First-principles data

PBE+D3(BJ) gives a 2D sheet of Ti2N2ClBr [Pmm2] (layer count 2) a mean NN distance of 2.174 Å, a vertical distance between the top and bottom atoms of 13.40 Å and an average layer spacing d_avg of 8.052 Å.
LDA predicts that the (100) t-zirconium dioxide surface (3.6 Å slab) has a mean NN distance of 1.955 Å, a geometric slab thickness excluding atomic radii of 1.855 Å and a shortest interatomic distance of 1.955 Å.
PBEsol gives a (100) film of LaNi2Si2 (about 8 Å thick (on the ordered crystal's own axes), with Y for the outermost La) a mean NN distance of 2.375 Å, a vertical distance between the top and bottom atoms of 6.290 Å and a substituent–host NN distance in the slab of 2.899 Å.
PBEsol gives the (001) alpha-chromium surface (7.0 Å slab) (remark: doubtful) a mean NN distance of 2.401 Å, a geometric slab thickness excluding atomic radii of 5.520 Å and a shortest interatomic distance of 2.387 Å.
PBEsol predicts that the (101) Co5Ge2Si3 surface [P4/mmm] (10.8 Å slab) has a mean NN distance of 2.312 Å, a geometric slab thickness excluding atomic radii of 11.06 Å and a shortest interatomic distance of 2.243 Å.
PBE predicts that the (001) sodalite-type magnesium oxide surface (3.8 Å slab) has a mean NN distance of 1.935 Å, a geometric slab thickness excluding atomic radii of 2.881 Å and a shortest interatomic distance of 1.917 Å.
PBEsol predicts that the (10-10) surface of tungsten phosphide (WP) [P6_3mc] (10.4 Å slab) has a mean NN distance of 2.375 Å, a geometric slab thickness excluding atomic radii of 7.919 Å and a shortest interatomic distance of 2.302 Å.
PBEsol predicts that the (11-20) MgZn3S4 surface [P3m1] (9.6 Å slab) has a mean NN distance of 2.297 Å, a geometric slab thickness excluding atomic radii of 8.255 Å and a shortest interatomic distance of 2.235 Å.
PBEsol gives the (001) surface of cesium monosilicide (CsSi) [Cmcm] (5.8 Å slab) a mean NN distance of 2.902 Å, a geometric slab thickness excluding atomic radii of 5.341 Å and a shortest interatomic distance of 2.213 Å.
PBEsol predicts that the (001) OsGa3 surface [P4_2/mnm] (16.9 Å slab) has a mean NN distance of 2.460 Å, a geometric slab thickness excluding atomic radii of 16.42 Å and a shortest interatomic distance of 2.431 Å.
PBE gives the (11-20) CdZn3S4 surface [P3m1] (5.9 Å slab) a mean NN distance of 2.323 Å, a geometric slab thickness excluding atomic radii of 4.535 Å and a shortest interatomic distance of 2.266 Å.
PBE gives the (100) surface of Ge4S3Se5 [C2] (5.1 Å film) a mean NN distance of 2.296 Å, a geometric slab thickness excluding atomic radii of 3.613 Å and a shortest interatomic distance of 2.204 Å.
PBE gives the (001) alpha-cristobalite germania surface [P4_12_12] (9.1 Å slab) a mean NN distance of 1.751 Å, a geometric slab thickness excluding atomic radii of 8.717 Å and a shortest interatomic distance of 1.661 Å.
PBEsol predicts that the (100) surface of PtPdGe2 [Pmn21] (5.5 Å film) has a mean NN distance of 2.459 Å, a geometric slab thickness excluding atomic radii of 3.606 Å and a shortest interatomic distance of 2.440 Å.
PBEsol gives the (010) surface of cesium triiodide (CsI3) [Pnma] (6.8 Å slab) a mean NN distance of 3.141 Å, a geometric slab thickness excluding atomic radii of 3.752 Å and a shortest interatomic distance of 2.896 Å.
PBE+D3(BJ) predicts that a 2D sheet of Sn3S4Se2 [Cm] (layer count 2) has a mean NN distance of 2.614 Å, a vertical distance between the top and bottom atoms of 9.033 Å and an average layer spacing d_avg of 5.908 Å.
PBE gives a 2D sheet of Ga4TeS3 a mean NN distance of 2.407 Å, a vertical distance between the top and bottom atoms of 4.963 Å, a length of lattice vector a of 3.763 Å, a b-axis length of 6.471 Å, a mean S–neighbor distance (3 nearest neighbors) of 2.386 Å and a mean Te–neighbor distance (3 nearest neighbors) of 2.638 Å.
PBEsol gives the (010) TiGeSi surface [Fdd2] (4.3 Å slab) a mean NN distance of 2.476 Å, a geometric slab thickness excluding atomic radii of 2.664 Å and a shortest interatomic distance of 2.459 Å.
r2SCAN predicts that the (110) LaOBiTe2 surface [P4/nmm] (6.4 Å slab) has a mean NN distance of 2.684 Å, a geometric slab thickness excluding atomic radii of 4.562 Å and a shortest interatomic distance of 2.228 Å.
PBE+D3(BJ) predicts that a sheet of PtS2 [P-3m1] (2 layers) has a mean NN distance of 2.388 Å, a vertical distance between the top and bottom atoms of 7.258 Å and an average layer spacing d_avg of 4.797 Å.
PBEsol predicts that the (111) surface of cubic Ag2O [Pn-3m] (10.9 Å film) has a mean NN distance of 2.040 Å, a geometric slab thickness excluding atomic radii of 9.484 Å and a shortest interatomic distance of 2.012 Å.
LDA gives the (001) surface of HZO (HfZrO4) [P2_1/c] (5.3 Å slab) a mean NN distance of 1.953 Å, a geometric slab thickness excluding atomic radii of 4.193 Å and a shortest interatomic distance of 1.940 Å.
PBE gives the (010) surface of TaNb5P6 [Imm2] (10.0 Å film) a mean NN distance of 2.480 Å, a geometric slab thickness excluding atomic radii of 8.454 Å and a shortest interatomic distance of 2.398 Å.
PBEsol predicts that the (0001) TaMo4 surface [R-3m] (13.7 Å slab) has a mean NN distance of 2.623 Å, a geometric slab thickness excluding atomic radii of 12.17 Å and a shortest interatomic distance of 2.462 Å.